Calculated properties

Calculations on the reaction 11 Al3Ti(s) + Ti(CH3)2Cp2(g) → 12 TiC(s) + 33 Al(s) + 8 H2(g) with rev-vdW-DF2 (remark: this method missed its lab check, putting depositions too far uphill) yield a reaction energy (electronic) of -4.27 eV, a reaction free energy ΔG(T = 200 °C, p_i = 1 bar for each gas) of -10.56 eV, a reaction free energy ΔG(T = 300 °C, p_i = 1 bar for each gas) of -11.47 eV and a reaction free energy ΔG(T = 400 °C, p_i = 1 bar for each gas) of -12.38 eV.

Calculations on a Hf atom (bonded to 6 O at 2.05 to 2.20 Å and 1 Mo at 3.52 Å; 2.7 Å into the monoclinic HfO2(010) from the electrode's outer plane) in a stack of Mo(110)/monoclinic HfO2(010)/Mo(110) with an excess of 5.6 O atoms nm⁻² with PBEsol ΔSCF on r2SCAN geometries (remark: atoms' shifts narrowly missed their lab check; one small model of the interface; a final state screened by an electron from the metal, up to 1 eV under the poorly screened one; the shift's zero is unsure by a few tenths of an eV; the frozen core made Hf's shifts 21% too large in test molecules) yield an E_B − ⟨E_B⟩ for Hf 4f (average taken in monoclinic HfO2(010), 3–5.5 Å from the metal) of -0.41 eV, an initial-state contribution to the Hf 4f core-level shift relative to the mean line position 3 to 5.5 Å from the metal in monoclinic HfO2(010) of 0.02 eV and a final-state contribution to the Hf 4f core-level shift relative to the mean line 3 to 5.5 Å from the metal in monoclinic HfO2(010) of -0.43 eV.

With transition-state theory on rev-vdW-DF2//r2SCAN+rVV10, we obtain for trichloro(cyclopentadienyl)hafnium adsorbed on clean C54-TiSi2(001) (lateral cell area: 1.57 nm²) (remark: not checked against measurements; includes a rearrangement of the surface; the slab has a lower form) an activation energy for molecular desorption from the Arrhenius equation at 250 °C of 2.61 eV, a log10 of the molecular desorption rate constant in s⁻¹ at 150 °C of -11.7, a log10 of the molecular desorption rate constant in s⁻¹ at 250 °C of -5.8, a log10 of the molecular desorption rate constant in s⁻¹ at 350 °C of -1.8 and a log10 of the molecular desorption rate constant in s⁻¹ at 450 °C of 1.1.

With r²SCAN, we obtain for the hcp Ru Σ7 (21-30)[0001] symmetric tilt GB with F at the boundary (solute coverage 1.64 atoms/nm²) (remark: this method missed its lab check) a strongest-binding-site segregation energy, relative to the most stable site in bulk Ru (negative if bound) of -2.15 eV.

With RPBE on r2SCAN+rVV10 geometries, we obtain for an orthorhombic (Pca2_1) HfO2(001) ferroelectric capacitor with Ta(110) electrodes at zero bias (body-centred cubic Ta strained onto a film of 8 cation planes, atomically abrupt contacts, single-domain state, zero of polarisation at cubic fluorite) (remark: the same calculation in r2SCAN+rVV10 missed its lab check; includes any change in the interface's bonding) a change in electron barrier height on polarisation reversal (pointing away from the electrode minus towards it) of -0.46 eV.

With rev-vdW-DF2, we obtain for cyclo[C(CH2CH3)(SiI3)CHCHCHCH] adsorbate on the Ni-terminated δ-Ni2Si(100) facet (axes b < a < c) a zero-point energy change on adsorption (ΔZPE) of 0 eV, a net charge of the adsorbed species by Bader analysis of -0.25 e, an adsorption-induced work function change at a coverage of one adsorbate per 1.57 nm² of -0.09 eV and a maximum harmonic vibrational wavenumber of the adsorbate of 3088 1/cm.

Calculations on the reaction Si-CH3 + H2O → Si-OH + CH4 of one molecule with one Si-CH3 bond in hydrogenated amorphous silicon carbide (SiC:H) with 42% H (modelled as Si40C44H60) (at one 1.88 Å bond picked as typical, with the attacked Si bonded to 1 H and 3 C, and the leaving C to 3 H and 1 Si at angles of 109°, 111° and 115° to the bond) with r2SCAN on r2SCAN+rVV10 geometries (remark: barely checked against measurements; the glass is a bond-switching model; probably about 0.2 eV too low, to judge by coupled cluster on molecules) yield an energy of the transition state with respect to the separated reactants (free molecule and glass) of 2.55 eV and a barrier height from the molecule's lowest-energy configuration adjacent to the bond of 2.34 eV.

Calculations on a Zn atom (bonded to 4 O; 3.48 Å from the defect) at an O vacancy (charge +2; the missing O was bonded to 1 In, 2 Ga and 1 Zn; nearest metals Zn at 2.3 Å, In at 2.6 Å, Ga at 2.8 Å, Ga at 2.9 Å and Ga at 3.1 Å) in amorphous indium gallium zinc oxide with an atomic ratio of In:Ga:Zn = 1:3:6 with LAK on r2SCAN geometries (remark: such values missed their lab check; a learned potential made the glass) yield a ⁶⁷Zn quadrupole coupling C_Q (eQV_zz/h) of 40.8 MHz.

Calculations on polar orthorhombic (Pca21) Hf0.5Zr0.5O2 with Ca on 6.25% of the cation sites and W on 6.25% of the cation sites (stress-free, one quasi-random Hf14Zr14Ca2W2O64 cell, single domain, axis 1 the long one and 3 along the polarization as counted from fluorite) with PBEsol (remark: not checked against measurements) yield a piezoelectric tensor element e33 of -1.48 C/m², a piezoelectric tensor element e31 of -1.85 C/m², a piezoelectric tensor element e32 of -1.57 C/m², a piezoelectric tensor element e15 of -0.26 C/m² and a piezoelectric tensor element e24 of 0.72 C/m².

Calculations on the aqueous equilibrium [ZrCl(OH)(H2O)6]²⁺ ⇌ [ZrCl(OH)2(H2O)3]⁺ + 2 H2O + H⁺ with PBE0-D3(BJ)/SMD//B3LYP-D4 with 12 explicit outer waters (remark: the same calculation in ωB97M-V/SMD missed its lab check; the method's mean absolute error on like measurements is 2.2 log units) yield a −log K_a at 25 °C of -4.0.

Calculations on the gas-phase dissociative ionization e⁻ + In(allyl)Me2 → InMe2⁺ + allyl + 2 e⁻ with CCSD(T)//ωB97X-D3(BJ) (remark: not checked against measurements) yield a thermodynamic threshold energy at 0 K of 7.99 eV.

With ωB97M-V/C-PCM//B3LYP-D4, we obtain for the formation of Si(OH)(NH2)3 and Si(OH)3(NH2) from Si(NH2)3(NHSi(OH)3) and H2O in aqueous solution (pure water as a continuum only, non-dissociated solutes at 1 mol/L) (remark: checked against only a few measurements) a G(products) − G(reactants) at 25 °C of -43.8 kJ mol⁻¹.